crystal	theory	remark	⟨d(Ga–O)⟩ [Å]	mean coordination number (CN) of Ga	mean coordination number (CN) of Sn	mean coordination number (CN) of O
amorphous gallium-tin oxide with a cation ratio of Ga:Sn = 1:1	r²SCAN	a learned potential made the glass; not checked against measurements	1.919	4.67	5.81	2.99